Compound	Space group	Method	Calculated band gap [eV]
Tl8TiO6	R-3	DD-r2SCANH with spin-orbit coupling	1.51
BaSrAlNbO6	F-43m	hybrid DFT (HSE06)	4.50
Ti2Si3As	Cmcm, No. 63	DFT (r2SCAN)	0.00
Sr16PbSn7O32	P2/m, No. 10	r2SCANh	4.03
Ca7Cd4As4Te5	R-3m, No. 166	G0W0 with spin-orbit coupling	1.56
Ba5Zn2(BO3)4F2	C2/c, No. 15	DFT (r2SCAN)	4.32
Y3O3(OH)Se	R-3m, No. 166	G0W0 with spin-orbit coupling	3.79
KSbO3	R-3	hybrid DFT (HSE06)	4.37